Computed values

| Crystal | Symmetry | Functional | Result |
|---|---|---|---|
| ordered YOBr0.5Cl0.5 | P4mm | DFT-HSE06 | theoretical least direct gap 6.03 eV |
| CrNiRh | Cmmm | DFT-r2SCAN | net magnetic moment 0.00 μB/atom |
| AcAuTe | Pnma | DFT-r2SCAN | volume 31.9 Å³/atom |
| half-Heusler NbRuSb | - | DFT-r2SCAN | formation energy -0.53 eV/atom |
| Na4MoFe2As4 | P-42m | r2SCAN+rVV10 | density 4.41 g/cm³; cohesive energy 3.38 eV/atom |
| ordered PBr0.5Cl3.5 | Cm | r2SCAN+D4 | volume 29.1 Å³/atom |
| Sc2Sb | I4/mmm | r2SCAN+rVV10 | formation energy -0.88 eV/atom |
| TiRuO4 | P2_1/c | r2SCAN+U | density 5.59 g/cm³ |
| CuCo(CO3)2 | P-1 | DFT-r2SCAN | largest atomic moment 2.53 μB; magnetisation 0.25 T |
| Eu3Al2P4 | C2/c | DFT-r2SCAN | volume 23.5 Å³/atom |
| LiMnAlAs2 | P-4m2 | DFT-r2SCAN | theoretical band gap 1.49 eV |
| RbAuF2 | I4/mcm | DFT-r2SCAN | volume 20.1 Å³/atom |